Simulation summary

DFT-r2SCAN gives ordered Na$_{0.5}$Li$_{0.5}$Sn [R$\bar{3}$m, rhombohedral] a rigidity modulus of 12 GPa and a Young's modulus of 30 GPa.
DFT-r2SCAN gives MnCr$_2$VTe$_4$ [P$\bar{1}$, triclinic] a volume of 23.9 Å3/atom.
DFT-r2SCAN gives Ba5GeN2 [P-62c] a density of 4.87 g cm⁻³, a decomposition energy ΔE$_d$ (compound minus competing phases) of 28 meV atom⁻¹, an E$_{coh}$ of 3.57 eV/atom and a DOS(E$_F$) of 0.08 per eV per atom.
r2SCAN+rVV10 predicts that Mg$_2$CoSe$_3$ [Pmn2$_1$, orthorhombic] has a density of 4.65 g cm⁻³, a decomposition energy ΔE$_d$ (compound minus competing phases) of 23 meV atom⁻¹ and an E$_{coh}$ of 3.85 eV/atom.
DFT-r2SCAN gives the (101) surface of RbLi(NO3)2 [P21] a surface energy γ of 0.17 J m⁻².
DFT-r2SCAN gives VWCr$_2$ [Cmme, orthorhombic] a magnetic moment per atom of 0.00 μB per atom.
DFT-r2SCAN gives Heusler ScPd$_2$Al [Fm$\bar{3}$m, cubic] a magnetic moment per atom of 0.00 μB per atom.
DFT-r2SCAN predicts that NaMn$_4$N$_4$ [I4/m, tetragonal] has a maximum local magnetic moment of 2.77 Bohr magnetons, a magnetization of 0.00 T, a modulus of the electron spin polarization P(E$_F$) of 0.00 % and an energy of the lowest non-ferromagnetic order relative to the ferromagnetic state of -309 meV per magnetic atom.